Computed values

According to vdW-DF, sodium strontium lanthanum selenide (NaSr₂LaSe₄) [P2/m] ((001) biaxial strain, ε∥ = -1.5%, ε⊥ = 0) has a calculated Eg (direct) of 1.607 eV.